First-principles data

Calculations on Er on Ce's site in ceria (CeO2) (Fm-3m) with r2SCAN yield a shortest Er–O bond length, q = +2 of 2.18 Å and an Er off-site displacement, q = +2 of 0.36 Å.